## HfNi4Pt in F-43m, cubic
DFT-r2SCAN results
modulus of rigidity: 108 GPa
modulus of elasticity in tension: 280 GPa

## Zn4Ti3Ge3O16 in P1, triclinic
DFT-r2SCAN results
modulus of rigidity: 76.7 GPa
modulus of elasticity in tension: 200 GPa

## Ba2CaSnTe4 in R-3m, rhombohedral
DFT-r2SCAN results
modulus of rigidity: 20 GPa
modulus of elasticity in tension: 51 GPa

## Sc2O2Se in Pnma, orthorhombic
DFT-r2SCAN results
modulus of rigidity: 40 GPa
modulus of elasticity in tension: 107 GPa

## LiCa3CuO6 in R-3c
DFT-r2SCAN results
modulus of rigidity: 67 GPa
modulus of elasticity in tension: 169 GPa

## Zr7C6 in C2/m
DFT-r2SCAN results
modulus of rigidity: 148 GPa
modulus of elasticity in tension: 353 GPa

## La3GaO in Pm-3m
DFT-r2SCAN results
modulus of rigidity: 39 GPa
modulus of elasticity in tension: 99 GPa

## Na2FeAlO4 in C222_1, orthorhombic
r²SCAN+U results
modulus of rigidity: 29 GPa
modulus of elasticity in tension: 77 GPa